Computed values

## Ru3Pt2Ni [P4/mmm], -0.75% biaxial strain in the (100) plane
MACE-MPA-0 (machine-learned potential) results
remark: without LO-TO splitting
ω_max(Γ): 215 cm-1